First-principles data

- Pb<sub>7</sub>Se<sub>3</sub>Te<sub>4</sub> (R-3m), uniaxially strained by -0.8% along [0001]: DFT-r2SCAN mean transverse strain 0.271 %
- K<sub>4</sub>Na<sub>2</sub>SbBi (P-6m2), uniaxially strained by -3.6% along [1-100]: DFT-HSE06 mean transverse strain 0.868 %